Simulation summary

With HSE, we obtain for Ta11Mo (space group #71) a N(E) within ~0.4 eV of EF of 0.960 states/eV per atom. With RPA@r²SCAN, we obtain for NbZr2C2 (space group #71) a heat of formation of -0.73 eV per atom. With MACE-MPA-0 (machine-learned potential), we obtain for NaSrPbNbO6 (space group F-43m) a heat of formation of -2.18 eV per atom. With HSE, we obtain for CsVN2 (space group Fd-3m) (+1% uniaxial strain along [110]) a computed E_gap of 1.24 eV.